First-principles data

diamond-cubic Ge (Fd-3m), Re on Ge's site, in its lowest form at each charge | HSE06 | isotropic principal value of the elastic dipole (positive if it expands the crystal) (charge -1, Fermi level at the valence band top): -0.2 eV
rock-salt zirconium nitride (No. 225), Fe incorporated on the Zr sublattice (FeZr) | r2SCAN (remark: not checked against measurements) | isotropic principal value of the elastic dipole (positive if it expands the crystal): -5.4 eV